Calculated properties

atomistic model 3 of SiO2 on the basal planes of 4H-SiC, Si dangling bond (backed by three C) with P in place of the Si (charge +1; spin moment 1 μB; 0.8 Å into the 4H-SiC from the interface at the Si face (0001) of 4H-SiC; nearest its centre are P at 0.0 Å, C at 1.8 Å and C at 1.8 Å) in a stack
functional: PBEsol on HSE06 geometries
remark: atoms' shifts narrowly missed their lab check; one small model of the interface
defect-induced C 1s core-level binding energy shift (initial-state approximation, mean of 3 atoms at 1.8 Å from the defect centre): 1.40 eV
defect-induced Si 2p core-level binding energy shift (initial-state approximation, mean of 4 atoms at 3.0 Å from the defect centre): 0.59 eV
defect-induced Si 2p core-level binding energy shift (initial-state approximation, mean of 3 atoms at 3.1 Å from the defect centre): 0.59 eV
initial-state Si 2p XPS shift produced by the defect at a single atomic site 3.2 Å from its center: 0.61 eV
initial-state O 1s XPS shift produced by the defect at a single atomic site 3.3 Å from its center: 0.48 eV
initial-state Si 2p XPS shift produced by the defect at a single atomic site 3.3 Å from its center: 0.62 eV